[r²SCAN] non-crystalline Ga-Zn oxide of metal composition Ga:Zn = 1:2, Zn atom (bonded to 4 O at 1.90 to 2.06 Å), defect-free quenched configuration #5 (remark: such values missed their lab check; a learned potential made the glass): quadrupole coupling C_Q of ⁶⁷Zn = 17.2 MHz, field-gradient asymmetry η = 0.63
[LAK on r²SCAN geometries] amorphous multicomponent oxide with In, Ga and Zn cations in a mole ratio of 1:1:2, Zn atom (bonded to 3 O; 3.65 Å from the defect) at interstitial H (charge +1; as a hydroxyl; nearest metals Zn at 2.4 Å, Zn at 2.6 Å, Ga at 2.6 Å, In at 2.8 Å and Ga at 2.8 Å) (remark: such values missed their lab check; a learned potential made the glass): quadrupole coupling C_Q of ⁶⁷Zn = 54.4 MHz